Computed values

According to r²SCAN, the Sc-Ni-Zn-Ga compound Sc4NiZn2Ga (#166) has a mean Bader charge (Sc) of 1.45 e, a mean Bader charge (Ni) of -1.82 e, a mean Bader charge (Zn) of -1.23 e and a mean Bader charge (Ga) of -1.54 e. At the r²SCAN level, CsCdScF6 (Imma) shows a mean Bader charge (Cs) of 0.95 e, a mean Bader charge (Cd) of 1.51 e, a mean Bader charge (Sc) of 2.25 e and a mean Bader charge (F) of -0.79 e. According to r²SCAN, the titanium tungsten molybdenum carbide Ti2WMoC3 (#8) has a mean Bader charge (Ti) of 1.66 e, a mean Bader charge (W) of 0.99 e, a mean Bader charge (Mo) of 0.91 e and a mean Bader charge (C) of -1.74 e. At the r²SCAN level, the barium calcium aluminum germanide Ba2CaAl2Ge2 (#71) shows a mean Bader charge (Ba) of 1.11 e, a mean Bader charge (Ca) of 1.40 e and a mean Bader charge (Ge) of -2.19 e.